CuGaTe2 (110) with an AgInSe2 (110) overlayer; r2SCAN+rVV10; work of separation W_sep: 0.97 J m-2; shortest interatomic distance across the interface: 2.41 angstrom; interface dipole barrier: 0.24 eV
SiO2 (110) (I-42d) with a SrGeO3 (10-1) overlayer; r2SCAN+rVV10; ideal work of separation: 1.11 J m-2; shortest interatomic distance across the interface: 1.61 angstrom; potential step due to the interface dipole: -0.16 eV
Rh2S3 (100) with a GaSb (100) overlayer; r2SCAN+rVV10; ideal work of separation: 1.45 J m-2; shortest interatomic distance across the interface: 2.45 angstrom; potential step due to the interface dipole: -0.85 eV
TiN(001) on PtCoO2(11−20) (delafossite structure); r2SCAN+rVV10 (remark: this method failed its lab check); ideal work of separation: 2.47 J m-2; adhesion energy W_ad (capped at twice the metal's surface energy): 2.47 J m-2
P63mc AlN(10-10) on R-3 CaMgC2O6(10-14); r2SCAN+rVV10; ideal work of separation: 1.80 J m-2; shortest interatomic distance across the interface: 1.88 angstrom; potential step due to the interface dipole: 0.81 eV
SrNiF6 (10-10) with an Y2GeO5 (10-1) overlayer; r2SCAN+rVV10; ideal work of separation: 0.94 J m-2; shortest interatomic distance across the interface: 2.27 angstrom; potential step due to the interface dipole: -0.42 eV
P-3m1 HfS2(0001) on I-42d AgGaS2(110); r2SCAN+rVV10; ideal work of separation: 0.21 J m-2; shortest interatomic distance across the interface: 3.27 angstrom; potential step due to the interface dipole: -0.01 eV
Im-3m W(110) on Pm-3m YMg(110); r2SCAN+rVV10; ideal work of separation: 3.22 J m-2; shortest interatomic distance across the interface: 2.81 angstrom; contact potential difference Φ(W) − Φ(YMg): 1.29 eV
GeS (001) with a HoHg (110) overlayer; r2SCAN+rVV10 (remark: this method failed a lab check: work of separation); ideal work of separation: 1.72 J m-2
P-4m2 AlInP2(001) [zincblende (100)] on P21/m HfSe3(001); r2SCAN+rVV10; ideal work of separation: 0.35 J m-2; shortest interatomic distance across the interface: 2.73 angstrom; potential step due to the interface dipole: -0.54 eV
Pmmn TaNi3(010) on P4/nmm LaOF(100); r2SCAN+rVV10 (remark: this method failed a lab check: work of separation); ideal work of separation: 2.09 J m-2
GaAs (110) with an AgInS2 (110) overlayer; r2SCAN+rVV10; work of separation W_sep: 1.37 J m-2; shortest interatomic distance across the interface: 2.31 angstrom; interface dipole barrier: 0.30 eV
La2SiO5 (010) with a MoSi2 (001) overlayer; r2SCAN+rVV10 (remark: this method failed a lab check: work of separation); ideal work of separation: 1.26 J m-2
bilayer LiClO2; r2SCAN+rVV10; W_sep: 0.286 J m-2; in-plane interlayer spring constant per unit area (k_∥): 31.4 GPa/nm; interlayer distance between facing atomic planes: 1.287 angstrom
SrO2 (001) with a Bi2Al4O9 (001) overlayer; r2SCAN+rVV10; ideal work of separation: 0.50 J m-2; shortest interatomic distance across the interface: 2.49 angstrom; potential step due to the interface dipole: -0.04 eV
Pbcn Mo2C(010) on P42/mnm SnO2(100); r2SCAN+rVV10 (remark: this method failed a lab check: work of separation); ideal work of separation: 3.00 J m-2
KZnF3 (110) with a BeS (110) overlayer; r2SCAN+rVV10; ideal work of separation: 1.30 J m-2; shortest interatomic distance across the interface: 1.52 angstrom; potential step due to the interface dipole: 0.66 eV
Fm-3m Co(100) on R-3m B6O(01-12); r2SCAN+rVV10 (remark: this method failed a lab check: work of separation); ideal work of separation: 3.30 J m-2
Bi12SiO20 (110) with a Co2Si (001) overlayer; r2SCAN+rVV10 (remark: this method failed a lab check: work of separation); ideal work of separation: 1.75 J m-2
BL TaNi2S3; r2SCAN+rVV10 (remark: this method failed a lab check: work of separation); W_sep: 0.348 J m-2
InSb (110) with a BeO (11-20) overlayer; r2SCAN+rVV10; ideal work of separation: 0.24 J m-2; shortest interatomic distance across the interface: 3.12 angstrom; potential step due to the interface dipole: -0.08 eV
I4/mcm CsN3(112) on P-3m1 Er2O2Se(01-11); r2SCAN+rVV10; ideal work of separation: 0.51 J m-2; shortest interatomic distance across the interface: 2.45 angstrom; potential step due to the interface dipole: -1.73 eV
Cmc21 BaZnF4(110) on P42/mnm SnO2(101); r2SCAN+rVV10; ideal work of separation: 1.44 J m-2; shortest interatomic distance across the interface: 1.91 angstrom; potential step due to the interface dipole: -0.77 eV
P42/mnm TaO2(110) on Fd-3m LaRh2(111); r2SCAN+rVV10; ideal work of separation: 2.29 J m-2; shortest interatomic distance across the interface: 2.18 angstrom; contact potential difference Φ(TaO2) − Φ(LaRh2): 0.97 eV